Simulation summary

Formula & Symmetry & System & Method & Remark & Result \\
\hline
amorphous indium gallium oxide (2:1 In:Ga) with one O replaced by N & - & mean over sites & DD-PBE0 & a learned potential made the glass; not checked against measurements, and a related check on crystals missed; the sites that gave a value needn't be typical & O-vacancy filling reaction energy vs. ½N2 (q_empty = 0, q_filled = -1, E_F at CBM, favorable below zero) 0.21 eV; O-vacancy filling reaction energy vs. ½N2 (q_empty = +2, q_filled = -1, E_F at CBM, favorable below zero) 0.08 eV \\
bare Mo(110) & - & C atom (in C4H10Ga; bonded to 3 H and C; C-C 1.52 Å) of reacted GaEt3 (split into C4H10Ga (on Mo) and C2H5 (on Mo)), coverage 0.89 per nm² & PBEsol ΔSCF on r²SCAN+rVV10 geometries & its lab check passed, but had no case like this; other products may be lower & carbon 1s electron binding energy below the Fermi level after calibration against a single experimental peak 284.62 eV \\
amorphous InGaZnO4 cooled from the melt at 270 K/ps & - & In atom (bonded to 6 O at 2.04 to 2.36 Å), defect-free, quenched sample 5 & LAK on r²SCAN geometries & such values missed their lab check, which had only other elements; a learned potential made the glass & indium-115 quadrupolar coupling C_Q -146 MHz \\
α-quartz SiO2 & P3_221 & Ga_Si-H_i associate, charge +1, spin 1/2, about C1 symmetry, nucleus: O with 1 Si at 1.60 Å and 1 Ga at 1.74 Å, 3.01 Å from the atom with the most spin & PBEsol on HSE06 geometries & HSE06, which gave the structure, may spread the hole too far & isotropic hyperfine interaction with the oxygen-17 nucleus -1.27 MHz; anisotropic ¹⁷O hyperfine coupling constant b (A∥ = a + 2b) -13.7 MHz; ¹⁷O C_Q -5.19 MHz; net spin within the atom's Voronoi cell 0.087 electrons \\
wurtzite AlN & - & O_N-V_N associate, charge 0, atom: Al with 2 N at 1.92 to 1.93 Å and 1 O at 2.10 Å, 1.8 Å from the defect & r²SCAN ΔSCF & such values missed their lab check, which had only other elements & Al 2p XPS chemical shift relative to the defect-free host -0.29 eV; initial-state term of ΔE_B(Al 2p) (defective minus perfect crystal) 0.29 eV; screening contribution to the Al 2p binding-energy shift with respect to the pristine crystal -0.58 eV \\
clean β-Si3N4(0001) surface & - & etch step *NH2 + *NH → *N + NH3(g) (NH3 forming from NH2 and a neighbouring NH; once the site has reacted with 3 HF), 1.50 nm² cell & HSE06-D3(BJ)//r²SCAN+rVV10 & not checked against measurements; the initial surface may have a lower form; the surface is metastable, as it has a lower form & ΔE_rxn (to separated products) 2.23 eV; energy change of the surface reaction up to the adsorbed products, without desorption -0.31 eV \\
the reaction BN* → B* + N* on Si-terminated IrSi(011) (axes b < a < c) & - & - & r²SCAN+rVV10//rev-vdW-DF2 & not checked against measurements & reaction energy with each species adsorbed separately 2.46 eV \\
Si(100)-(2×1), with one H on each dimer atom & - & etch step (*Si)2(*SiH)SiH + I(g) → (*Si)2(*SiH)Si• + HI(g) (I• taking H), 1.18 nm² cell & RPBE//r²SCAN+rVV10 & not checked against measurements; without the halogen atom's spin-orbit coupling & ΣE(isolated products) − ΣE(isolated reactants) 0.03 eV \\
S substituting for Al at the Σ7 (321)[-111] symmetric tilt grain boundary in CsCl-type RuAl & - & 1.0 solute atoms per nm² & DFT (PBEsol) & not checked against measurements & E_seg (best site, relative to the matching site in bulk RuAl, negative if bound) -0.90 eV \\
the reaction CH3CNHCH* → CH3CNHC* + H* on Ru(10-15) & - & - & harmonic transition-state theory on optB88-vdW//rev-vdW-DF2 & the same calculation in rev-vdW-DF2 missed its lab check on barriers & log10 of the forward rate constant in s⁻¹ at 200 °C 8.9; log10 of the forward rate constant in s⁻¹ at 300 °C 9.7; log10 of the forward rate constant in s⁻¹ at 400 °C 10.2; 300 °C reverse rate constant per site at unit coverages, log10(k/s⁻¹) 2.6 \\
an isolated pair of neutral H and Cl atoms & - & lowest electronic state found, relative to the separate atoms & scalar-relativistic PBE0 & not checked against measurements & interatomic potential at 0.6 Å 31.27 eV; interatomic potential at 0.7 Å 15.03 eV; interatomic potential at 0.8 Å 5.737 eV; interatomic potential at 0.9 Å 0.489 eV; interatomic potential at 1 Å -2.376 eV; interatomic potential at 1.1 Å -3.826 eV \\
amorphous phase of Nb2O5 & - & one Ar atom, at one cell's lowest site, centred 2.61 Å from the nearest atom of the undisturbed glass, closest contact Ar to O 2.77 Å & r²SCAN+rVV10 & not checked against measurements; a learned potential made the glass & incorporation energy relative to the isolated gas species (negative if bound) 0.22 eV; zero-point correction to the dissolution energy 0.03 eV \\
gas-phase reaction Co(hfac)2 → Co(hfac) + hfac & - & hfac: hexafluoroacetylacetonato & PBE0-D3(BJ) & - & d(Co-O) to the leaving ligand in the reactant 1.933 angstrom; total Mayer-Wiberg bond order to the leaving ligand 0.60; Q_Bader(L), L = leaving ligand, reactant geometry -0.72 e; vertical electronic dissociation energy (unrelaxed fragments) 508 kJ mol⁻¹ \\
In-Ga-Zn oxide (amorphous, 3:1:2 metal atomic ratio) & - & Ga atom (neighbours O at 1.84, 1.84, 1.87 and 1.87 Å; nearest metal Zn at 2.86 Å; 3.72 Å from the defect) at interstitial H (charge +1; as a hydroxyl; nearest metals Zn at 2.3 Å, Zn at 2.3 Å, Zn at 2.5 Å, In at 2.6 Å and In at 2.7 Å) & LAK on r²SCAN geometries & such values missed their lab check; a learned potential made the glass & ⁷¹Ga NMR quadrupolar coupling parameter C_Q 10.9 MHz; EFG tensor asymmetry 0.30 \\
arsenic–barium neutral-atom pair in isolation & - & lowest electronic state found, positive if the Ba end is positive & scalar-relativistic r²SCAN & - & electric dipole moment at an internuclear distance of 2.2 Å 6.80 D; electric dipole moment at an internuclear distance of 2.4 Å 8.50 D \\
ZrO2 & Pca21 & interstitial N & r²SCAN with HSE06 band edges & a lower state may be missing; the host's gap may be too narrow & E(3+/+) - E_VBM 1.43 eV; E_CBM - E(3+/+) 4.07 eV; E(+/0) - E_VBM 2.08 eV; E_CBM - E(+/0) 3.42 eV; E(0/−) - E_VBM 2.73 eV; E_CBM - E(0/−) 2.77 eV \\
•N=Si2 center near the interface of Si2N2O on Si(001) & - & 4.7 Å into the amorphous Si2N2O from interface 2 & hybrid DFT (HSE06) & one site in one model & M_tot (spin) for charge state -1 0.00 μ_B; minimum bond length at the N atom (N–Si bond), charge state -1 1.618 angstrom; intrinsic atomic orbital charge, N atom, q = -1 -1.18 e \\
P21/c monoclinic ZrO2 with 3.12% Al and 3.12% Gd cation-site substitution and 1.56% compensating O-site vacancies & - & stress-free, one quasi-random Zr30AlGdO63 cell & r²SCAN+rVV10 & - & average Bader charge of Al 2.59 e; average Bader charge of Zr 2.68 e; average Bader charge of Gd 2.20 e; average Bader charge of O -1.35 e \\
wurtzite ZnO & P6_3mc & Na_Zn-V_O associate, charge -1, atom: Na with 3 O at 2.16 to 2.18 Å, part of the defect & PBEsol ΔSCF on r²SCAN geometries & such values missed their lab check, which had only other elements & Na 1s core-level binding energy shift relative to substitutional Na on the Zn site in charge state -1 0.44 eV \\
fcc Ni & - & Mg_Ni defect & DFT (PBEsol) & the same calculation in RPBE missed its lab check & V_rel 4.3 Å^3; biaxial strain coefficient of the formation energy, (111) plane, tensile strain positive -86 meV/%; formation energy change per unit tensile strain under [100] uniaxial stress -17 meV/% \\
hexagonal BN & - & Mo_B defect & r²SCAN+rVV10 with HSE06 band edges & - & ZPL position for hole capture by a center of charge 0 2.91 eV; lattice relaxation energy for hole capture by the 0 charge state 0.85 eV; average phonon energy ⟨ħω⟩ for hole trapping at a defect of charge 0 78 meV; classical hole capture barrier (q = 0) 1.25 eV; full width at half maximum of the emission band at 300 K for hole capture at charge 0 0.64 eV \\
bare Ir(111) surface & - & surface Ir atom (bonded to 9 Ir, and to C of the adsorbate; 0.1 Å above the adsorbate-free surface's top heavy atom) beside reacted ZnMe2 (split into CH3Zn (on Ir) and CH3 (on Ir)), coverage 0.98 per nm² & r²SCAN ΔSCF on r²SCAN+rVV10 geometries & its lab check passed, but had no case like this; other products may be lower & iridium 4f7/2 electron binding energy below the Fermi level after calibration against a single experimental peak 60.48 eV; XPS chemical shift of Ir 4f7/2 from the substrate component -0.33 eV; Ir 4f7/2 CLS in the initial-state approximation, relative to the substrate peak -0.43 eV; relaxation contribution to the Ir 4f7/2 chemical shift with respect to the substrate peak 0.10 eV \\
a free-standing (001) film of 6 cation layers cut from tetragonal (P42/nmc) HfO2 & - & indexed on a 3.6 × 3.6 × 5.2 Å cell, with 1 × (O added as a peroxide) on each face per 25 Å² cell & one-shot HSE06 on r²SCAN+rVV10 orbitals and geometries & not checked against measurements; it may have no barrier to the lower form; only metastable; the k-mesh can miss a band edge & depth of the bulk conduction band minimum below the higher of the two surface vacuum levels 2.66 eV; electron affinity E_vac − E_C (bulk E_C, lower of the two faces' vacuum levels) 2.55 eV \\
Mn_Mo–V_Se complex in free-standing monolayer 2H-MoSe2 & - & - & rev-vdW-DF2 & its spin or shape changed in this method; such values missed their lab check & E(−/2−) - E_VBM 2.17 eV; E_CBM - E(−/2−) -0.67 eV; charge-state transition energy E(-1/-2) on the absolute vacuum scale -3.37 eV \\
Y adatom on Al/Y-terminated C15 Al2Y(111) & - & ideal cut, lowest-energy termination & DFT (PBEsol) & the same calculation in r2SCAN missed its lab check on pure metals' adatoms; this ideal face wouldn't be stable in equilibrium & diffusion barrier E_m 0.30 eV; total activation energy of diffusion (E_form + E_mig), stoichiometric crystal at 300 °C 1.94 eV \\
NiAl & Pm-3m & antisite disorder, long-range order parameter 0.00, where 1 is ordered and 0 random & DFT (PBEsol) & the lattice partly rebuilt itself on relaxing; a cell changed shape, which a film might not allow & Fermi-level DOS per atom 0.45 states/(eV atom); total energy per atom referenced to the perfect lattice 0.252 eV atom⁻¹ \\
ionizing collision of an electron with a free MoOI2 molecule producing MoOI + I⁺ + 2e & - & - & PBE0-D3(BJ)//ωB97X-D3(BJ) & not checked against measurements; includes a large, rough spin-orbit shift & 0 K thermochemical threshold energy 13.51 eV \\
reaction SnF(OH)3(g) → SnF(OH)2(g) + OH(g) & - & - & B2GP-PLYP-D3(BJ)//ωB97X-D3(BJ) & not checked against measurements & BDE at 0 K 3.68 eV \\
R3m InGaZnO4 with 25% of the In atoms replaced by Nb (3.1×10²¹ cm⁻³) & - & crystal with Ga and Zn in separate layers, periodic array of neutral dopants, at the undoped r2SCAN lattice, site symmetry 3m, no spin-orbit coupling & DFT (r2SCAN) & not checked against measurements; another form is close in energy, and other methods may prefer it; dopant states pin the Fermi level, so the carrier count is an estimate & mean energy of the minority-spin Nb d level in the conduction band (above the valence band edge) 4.65 eV; bottom of the minority-spin Nb d level in the conduction band (above the valence band edge) 4.04 eV; top of the minority-spin Nb d level in the conduction band (above the valence band edge) 5.47 eV; electron occupancy of the spin-down (minority) Nb d level in the conduction band 0.0 %; share on Nb of the minority-spin Nb d level in the conduction band 60 % \\
BHF on W(110) & - & - & RPBE//rev-vdW-DF2 & the same calculation in rev-vdW-DF2 missed its lab check & formation energy w.r.t. BH3(g) + HF(g) + H2(g) -2.81 eV \\
the gas-phase dissociation Zn(Me-amd) → Zn + Me-amd & - & Me-amd: N,N'-dimethylacetamidinato & ωB97M-V//ωB97X-D3(BJ) & not checked against measurements & BDE at 0 K 1.12 eV \\
gas-phase reaction Al(OH) → Al + OH & - & - & CCSD(T)//PBE0-D3(BJ) & not checked against measurements & bond dissociation enthalpy (BDE) at 298 K 541.4 kJ mol⁻¹ \\